DFT results

O on C's site with added H near the interface of nitrided SiO2 on the polar faces of 4H-SiC, 6.8 Å into the 4H-SiC from interface 1, the Si face, (0001), of 4H-SiC against nitrided SiO2 by HSE (remark: one site in one model; the passivant doesn't stay bonded at the defect) → M_tot (spin) for charge state +3 0.00 μ_B
reaction Rh(EtCp)(chd)* → Rh(cyclo[C(CHCH3)CHCHCHCH])(chd)* + H* on Rh(100), chd: 1,3-cyclohexadiene by RPBE//rev-vdW-DF2 (remark: the reactant is unbound in this method, so this means little) → activation energy (Ea) relative to the adsorbed reactant state 0.38 eV
a Si dangling bond (backed by three N) with added H near the interface of Si3N4 on GaN(1-100), 5.0 Å into the amorphous Si3N4 from interface 2 by HSE (remark: one site in one model; a lower structure may be missing; a form with H as a separate proton is probably lower; not checked against measurements) → reaction energy ΔE of passivation by atom exchange with H₂ molecules, for a Fermi level in the middle of the GaN band gap (ΔE < 0 if exothermic) 0.50 eV
beta-SiC, substitutional Sc impurity at the Si site, net spin 1 μB at charge 0 and 0 μB at charge -1 by r²SCAN + one-dimensional multiphonon theory with HSE06 coupling (remark: from an extrapolated curve; near or past the s-wave limit, so it only shows fast capture; such values missed their lab check badly, and real capture can be far faster) → direct MPE hole capture cross section at 300 K (initial charge -1) 1.4e-13 cm²
zinc-blende ZnS(110), with one H2S for each top Zn, a third of them split into SH and H, Br atom (bonded to Zn of the surface; accepting 2 H bonds from S) of reacted HBr (split into Br (on Zn) and H (on S)), coverage 0.82 per nm² by r²SCAN+rVV10 (remark: the surface is metastable, as it has a lower form; other products may be lower) → length of the Br-Zn bond to the substrate 2.44 Å, shortest H···acceptor distance among hydrogen bonds accepted from S 2.23 Å, Δz above the uppermost heavy atom of the adsorbate-free surface 0.0 Å
Mg,Nb co-doped antipolar orthorhombic Pbca HfO₂ with 6.25% Mg and 12.5% Nb on the cation sites, stress-free, one quasi-random Hf26Nb4Mg2O64 cell by r²SCAN+rVV10 (remark: not checked against measurements) → E − E_Pca2_1 -13.0 meV per formula unit
bare, unpassivated (100) TiN, surface Ti atom (bonded to 5 N, and to N of the adsorbate; level with the adsorbate-free surface's top heavy atom) beside the adsorbed product of the step SiH3(NSi2H6) → SiH3* + NSi2H6*, coverage 0.86 per nm² by r²SCAN+rVV10 (remark: the program warned about the relaxation's electronic state; the product may have lower forms) → d_min(Ti–N) 2.03 Å, distance from Ti to its farthest bonded N neighbor 2.23 Å, titanium–nitrogen bond distance to the adsorbate 2.18 Å
Si₃H₈/RhSi(011) (MnP-type, b < a < c setting, Si-terminated) with 12.6 Si/nm² preadsorbed, 1.58 nm² cell by RPBE//rev-vdW-DF2 (remark: the same calculation in rev-vdW-DF2 missed its lab check on clean surfaces; the search may have missed a lower arrangement of the layer) → adsorption energy, with more negative values meaning stronger binding 0.34 eV
perovskite BaZrO3 with 1 Nb for Zr and 1 N for O in 8 formula units, lowest arrangement found, stress-free, space group P4, pseudocubic axes a ≤ b ≤ c by PBEsol on r²SCAN+rVV10 geometries (remark: not checked against measurements) → a-axis Born effective charge averaged over the Nb atoms 6.49 e, average Born effective charge of Nb along the b axis 6.49 e, ⟨Z*cc⟩ of Nb 6.55 e, a-axis Born effective charge averaged over the O atoms -3.04 e, average Born effective charge of O along the b axis -3.04 e, ⟨Z*cc⟩ of O -2.88 e
palladium in place of an ruthenium atom in amorphous Ru₅₀Zr₅₀, mean over sites by PBEsol on r²SCAN geometries (remark: not checked against measurements; a learned potential made the glass; sites were chosen for an easy hop of the host's atom) → binding energy to a neighboring Ru vacancy (positive = attractive) -0.02 eV, energy barrier for hopping into an adjacent Ru vacancy 0.84 eV
near-interface H_i at the GaN(0001)/pseudomorphic Al₀.₅Ga₀.₅N interface, 6.3 Å into the Al0.5Ga0.5N from interface 1, the Ga face, (0001), of GaN against Al0.5Ga0.5N, bonded to 1 Ga + 1 N at charge +1, bonded to 1 Al + 2 Ga at charge -1, Fermi level at the VBM of GaN, against H2 molecules by r²SCAN (remark: one site in one model; its depth differs with its charge; not checked against measurements) → defect formation energy in charge state +1 -0.19 eV, defect formation energy in charge state -1 4.37 eV
non-crystalline HfO₂ layer over a non-crystalline SiO₂ underlayer, Hf atom (bonded to 5 O at 1.94 to 2.12 Å; 3.2 Å from the defect's centre; 1.4 Å into the amorphous HfO2 from the interface) at an O vacancy with added 2 H (charge +4; 0.3 Å into the amorphous HfO2 from the interface) in a stack by r²SCAN ΔSCF on HSE06 geometries (remark: atoms' shifts narrowly missed their lab check; one small model of the interface; includes a wider rearrangement of the stack; an unsure alignment; the passivant doesn't stay bonded at the defect; the frozen core made Hf's shifts 21% too large in test molecules) → Hf 4f core-level shift relative to the same atom in the defect-free structure 1.40 eV